{"formula": "an O vacancy with added H near the interface of amorphous HfO2 on amorphous In2O3", "case": "2.4 Å into the amorphous In2O3 from interface 1", "xc": "HISS", "remark": "one site in one model; shallow levels aren't counted; the passivant doesn't stay bonded at the defect; includes a wider rearrangement of the stack", "charge state stable throughout the band gap of amorphous In2O3 [e]": 3}